C10H10F4N3NbO [No. 9]
functional: r2SCAN+rVV10 shifted to the HSE06 gap
refractive index at 589 nm (along b): 1.79
refractive index at 589 nm (nearly perpendicular to the ab plane): 1.83
refractive index at 589 nm (at 8° from a): 2.02

Cl1 H2 Lu1 O2 [No. 62]
functional: r2SCAN + SOC
valence spin splitting: 0.00 meV
valence spin splitting coefficient α: 0.00 eV Å
conduction spin splitting: 0.00 meV
conduction spin splitting coefficient α: 0.00 eV Å